## cubic O6PbSrTi2 (Fm-3m, #225), +1.5% uniaxial strain along [111]
PBE results
length of lattice vector a: 7.932 Å
ρ_calc: 6.478 g/cc
nearest-neighbor distance averaged over all atoms: 2.144 Å
shortest O–neighbor distance in the first coordination shell: 1.983 Å
maximum first-shell bond length around oxygen: 1.983 Å
mean lateral strain ε_lat: -0.366 %

## monoclinic Ge3Mn8Tb (C2/c, #15)
PBE results
formation energy: -0.14 eV per atom

## trigonal ordered Cd0.375Zn0.625S (P3m1, #156), +3% uniaxial strain along [1-100]
LDA results
theoretical VBM–CBM gap: 0.97 eV

## rhombohedral CoMnNb2Sb2 (R3m, #160), +3% uniaxial strain along [11-20]
r²SCAN results
theoretical smallest direct gap: 0.402 eV

## orthorhombic FeH2Zr (Cmmm, #65)
PBE results
magnetization M: 0.11 μ_B/atom

## tetragonal ordered Ta0.5Nb0.5Ru (P4mm, #99), at 4 GPa
PBEsol results
volume change: -1.543 %

## trigonal Ge2Si3Sn (P3m1, #156)
PBEsol results
density of states within about 0.2 eV of the Fermi energy: 0.066 states/eV per atom

## orthorhombic GeNbSiTi (Pmm2, #25)
PBE results
remark: doubtful: it includes the strain energy of another functional's geometry
formation energy: -0.40 eV per atom